Simulation summary

When CoMo2Sb2O10 (space group C2/c) is calculated with r²SCAN+U, the magnetisation is 0.17 T.
We ran r²SCAN+rVV10 on Pa2SeCl8 (space group C2/m) and found that its electron mass (along c) is 6.3 m_e.
We ran r2SCAN meta-GGA on Y3Ag4Zn4 (space group Immm) and found that its formation energy is -0.3 eV/atom.
We ran r2SCAN meta-GGA on Sn-119 Moessbauer spectrometry of TcRh6Sn (space group P4/mmm) and found that its isomer shift against CaSnO3 or SnO2 (Sn) is 1.41 mm/s, its quadrupole splitting (Sn) is -0.22 mm/s, its field gradient Vzz (Sn) is 2.66 ×10²¹ V/m² and its field gradient's asymmetry (Sn) is 0.00.
When V3Mo (space group Fm-3m) is calculated with r2SCAN meta-GGA, the interband ε2 (3 eV) is 22 and the interband ε2 (5 eV) is 12.
We ran r2SCAN meta-GGA on BaB4O7 (space group Pnma) and found that its electron effective mass is 1.90 m_e.
We ran r²SCAN+rVV10 on C10H4Fe2O7S (space group P-1) and found that its hole mass (along c) is 22 m_e.
We ran HSE06 hybrid DFT on BaAuAs (space group P63/mmc) and found that its theoretical band gap with spin-orbit coupling is 0.00 eV.
We ran r²SCAN+rVV10 on Ca5As8 (space group C2/m) and found that its bulk modulus is 50 GPa.
When La3Si5 (space group Cmcm) is calculated with r2SCAN meta-GGA, the colour CIELAB (L*) is 74, the colour CIELAB (a*) is -1, the colour CIELAB (b*) is -1 and the colour CIELAB (C*) is 1.
We ran r2SCAN meta-GGA on Cu3CrS4 (space group P-43m) and found that its interband ε2 (0.5 eV) is 0.28, its interband ε2 (0.75 eV) is 3.5, its interband ε2 (1 eV) is 4.4, its interband ε2 (1.25 eV) is 1.5, its interband ε2 (1.5 eV) is 1.4 and its interband ε2 (2 eV) is 4.3.
We ran r2SCAN meta-GGA on SrNiSi (space group P21/c) and found that its interband ε2 (0.5 eV) is 40, its interband ε2 (0.75 eV) is 33, its interband ε2 (1 eV) is 30, its interband ε2 (1.25 eV) is 21, its interband ε2 (1.5 eV) is 18 and its interband ε2 (2 eV) is 12.
We ran r2SCAN meta-GGA on Rh4BiSb12 (space group Im-3) and found that its elastic constant (C11) is 187 GPa, its elastic constant (C12) is 50.6 GPa and its elastic constant (C44) is 41.9 GPa.
We ran r²SCAN+rVV10 on K4Y3US8 (space group R-3m) and found that its energy above hull is 6 meV/atom, its cohesive energy is 5.05 eV/atom, its density is 3.67 g/cm³ and its formation energy with spin-orbit coupling is -2.085 eV/atom.
We ran r²SCAN+U on Li2CrTiO4 (space group Pnma) and found that its energy above hull is 37 meV/atom and its density is 4.06 g/cm³.
We ran r²SCAN+rVV10 on Tl2TcBr4Cl2 (space group C2/m) and found that its distance to the next valence band of its spin is 0.00 eV.
When TiCu4Al (space group Cmmm) is calculated with r2SCAN meta-GGA, the field gradient Vzz (Ti) is -1.54 ×10²¹ V/m², the field gradient's asymmetry (Ti) is 0.28, the quadrupole coupling size (Ti) is 9.17 MHz, the highest NQR line (Ti) is 1.95 MHz, the field gradient Vzz (Al) is 0.89 ×10²¹ V/m² and the field gradient's asymmetry (Al) is 0.46.
When SrLaPt2Zn2 (space group P-3m1) is calculated with r2SCAN meta-GGA, the volume is 23 Å³/atom.
When ScTi2Ga2 (space group P4/mbm) is calculated with r2SCAN meta-GGA, the quadrupole coupling size (Ti) is 16.5 MHz, the highest NQR line (Ti) is 3.44 MHz, the field gradient Vzz (Ga) is 4.72 ×10²¹ V/m², the field gradient's asymmetry (Ga) is 0.68, the quadrupole coupling size (Ga) is 19.5 MHz and the highest NQR line (Ga) is 10.5 MHz.
We ran r2SCAN meta-GGA on La2Ru2Al (space group C2/c) and found that its volume is 22 Å³/atom.
We ran r2SCAN meta-GGA on Ba2NiCu3Si2 (space group P3m1) and found that its formation energy is -0.3 eV/atom.
We ran r2SCAN meta-GGA on CdSiAsP (space group Cc) and found that its electrons per atom (filled shells, Cd 4d) is 10, its band centre from the valence band top (filled shells, Cd 4d) is -8.43 eV, its electrons per atom (filled shells, Si 3p) is 2.4, its electrons per atom (filled shells, As 4s) is 1.6, its band centre from the valence band top (filled shells, As 4s) is -10.75 eV and its electrons per atom (filled shells, As 4p) is 4.0.
We ran r²SCAN+rVV10 on Ir4InBi12 (space group Im-3) and found that its nearest neighbours (Ir–Bi) is 2.72 Å and its nearest neighbours (In–Bi) is 3.60 Å.
When YBi2O4At (space group P4/mmm) is calculated with r2SCAN meta-GGA, the distance to the next valence band is 0.81 eV.
When EuC2 (space group I4/mmm) is calculated with r2SCAN meta-GGA, the reflectance (450 nm) is 8 %, the reflectance (550 nm) is 11 %, the reflectance (633 nm) is 22 % and the reflectance (650 nm) is 24 %.
When Mg14VSn (space group Amm2) is calculated with r2SCAN meta-GGA, the mean Bader charge (V) is -3.12 e and the mean Bader charge (Sn) is -2.68 e.
We ran r2SCAN meta-GGA on Mg4AgZn2 (space group R-3m) and found that its field gradient Vzz (Ag) is 0.52 ×10²¹ V/m², its field gradient's asymmetry (Ag) is 0.00, its field gradient Vzz (Zn) is -0.29 ×10²¹ V/m², its field gradient's asymmetry (Zn) is 0.00, its quadrupole coupling size (Zn) is 0.854 MHz and its highest NQR line (Zn) is 0.256 MHz.
When Y6Ga2Al (space group Immm) is calculated with r2SCAN meta-GGA, the permittivity at 633 nm (ε1) is -1.3 and the permittivity at 633 nm (ε2) is 17.
We ran HSE06 hybrid DFT on C20H34N4O8Pd (space group P-1) and found that its theoretical least direct gap is 4.18 eV and its theoretical band gap with spin-orbit coupling is 4.13 eV.
We ran r²SCAN+rVV10 on CrNbSe4 (space group P2/m) and found that its nearest neighbours (Cr–Se) is 2.52 Å and its nearest neighbours (Nb–Se) is 2.57 Å.
When Tl4Cd3F10 (space group I4/mmm) is calculated with r2SCAN meta-GGA, the formation energy is -2.2 eV/atom.
When V2Fe3Ge2 (space group R3m) is calculated with r2SCAN meta-GGA, the gap slope with pressure is -1.1 meV/GPa, the theoretical gap slope with log volume is 0.26 eV, the theoretical least direct gap slope with log volume is -0.23 eV and the hydrostatic bulk modulus is 227 GPa.